Calculated properties

- Cu<sub>3</sub>POSe<sub>3</sub> (Cm), point defect Cr<sub>Cu</sub>, site multiplicity 4, Wyckoff letter b, coordinates 0.17, 0.28, 0.59: r2SCAN with HSE06 band edges number of unpaired electrons in the +1 charge state 4, number of unpaired electrons in the 0 charge state 5